Simulation summary

[revTPSS] K2AgBi (Cmcm): orientationally averaged effective hole mass (harmonic average) = 1.209 m₀
[DFT-LDA] S1 Se5 Sn3 (Cm), 2D sheet, 1 layer: orientationally averaged effective hole mass (harmonic average) = 0.381 m₀
[LDA (VWN)] F9 Sc2 Y1 (P-3m1) (remark: doubtful): orientationally averaged effective hole mass (harmonic average) = 4.100 m₀
[PBE+D3(BJ)] 1T-HfS2, 2D sheet, 1 layer: orientationally averaged effective hole mass (harmonic average) = 0.254 m₀